Calculations on monoclinic WZnSr2O6 ((001) in-plane biaxial strain of +1.5%) with HSE06 hybrid DFT yield a computed band gap of 4.5 eV.

Calculations on rhombohedral Cu3K3As2 (R-3m, No. 166) with DFT (PBEsol) yield a computed band gap of 1.2 eV.

Calculations on rhombohedral ordered ZnGa1.5Al0.5O4 (R-3m, No. 166) ((0001) in-plane biaxial strain of +0.75%) with PBE0@PBE yield a computed band gap of 5.3 eV.

Calculations on orthorhombic MgGeAs2 (Pna2_1, No. 33) with PBE0@PBE yield a computed band gap of 2.2 eV.